DFT results

Formula	Space group	Case	Functional	Remark	Principal ⁸⁹Y hyperfine value (smallest in size) [MHz]	Principal ⁸⁹Y hyperfine value (middle in size) [MHz]	Principal ⁸⁹Y hyperfine value (largest in size) [MHz]
cubic Y2O3	Ia-3	Ca on Y's site next to F on O's site, charge -1, spin 1/2, on the Y site with 6 O at a mean 2.28 Å, about C1 symmetry, nucleus: Y with 6 O at 2.27 to 2.34 Å, 3.83 Å from the atom with the most spin	HSE	hardly checked against measurements for such a metal; the orbital term is left out, and may be large; the isotropic part lacks core polarization	-24.1	-24.2	-28.2